DFT results

C (Fd-3m), Sn on C's site next to interstitial C | HSE (remark: Sn_C–C_i(-1) may not be converged) | total magnetic moment in charge state -1: 1 μB
AlBaGaTe₄ (P4/nbm), V_Al, optimal growth conditions for forming the defect | r2SCAN+rVV10 with HSE06 band edges (remark: further charges may be stable) | energy of formation for net charge +2 with the electron chemical potential at the VBM: 1.21 eV | energy of formation for net charge +1 with the electron chemical potential at the VBM: 1.52 eV | energy of formation for net charge -1 with the electron chemical potential at the VBM: 2.87 eV | energy of formation for net charge -2 with the electron chemical potential at the VBM: 4.10 eV | energy of formation for net charge -3 with the electron chemical potential at the VBM: 5.83 eV